reaction NiCp(NO)* → Ni(NO)* + (Cp)* on Ni-terminated δ-Ni2Si(100) (axes b < a < c) precovered with 2.9 N(CH3)2 per nm², 1.05 nm² cell
functional: harmonic transition-state theory on RPBE//rev-vdW-DF2
remark: the barrier may be too high, as the path starts above the reactants' lowest state; the layer rearranges into a higher form than its reference, and a lower one may exist; a lower path, on which other bonds change too, may exist; may be too fast, as any rise to the separated fragments isn't counted
log10 of the reaction probability per collision from the gas (300 °C, if the layer doesn't block it): -17.2